formula & space group & system & functional & lowest zone-centre optic mode frequency (negative when imaginary) [1/cm] \\
\hline
CaPtSiGe2 & I4mm & +1.2% biaxial strain in the (110) plane & HISS & 106.9 \\